According to r2SCAN+rVV10, Bi$_3$Sr$_6$O$_2$ in I4/mmm, tetragonal has a per cent change in a-axis length for a unit-cell volume change of 1 per cent of 0.33 and a percent change in lattice parameter c per 1% change in volume of 0.33.
At the r²SCAN level, TaZr$_5$Si$_4$ in P4/m, tetragonal shows a per cent change in a-axis length for a unit-cell volume change of 1 per cent of 0.28 and a percent change in lattice parameter c per 1% change in volume of 0.43.
According to r²SCAN, ordered AgGaSe$_{0.5}$S$_{1.5}$ in C2, monoclinic has a per cent change in a-axis length for a unit-cell volume change of 1 per cent of 0.38, a relative change in lattice constant b (%) for a volume expansion of 1% of 0.34 and a percent change in lattice parameter c per 1% change in volume of 0.23.
According to r²SCAN, PdSO$_4$ in C2/c, monoclinic has a per cent change in a-axis length for a unit-cell volume change of 1 per cent of -0.48, a relative change in lattice constant b (%) for a volume expansion of 1% of 1.75 and a percent change in lattice parameter c per 1% change in volume of -0.15.